With r²SCAN, we obtain for Mo$_{5}$Si$_{2}$ in Pmm2 a formation energy from the elements of -0.3 eV/atom.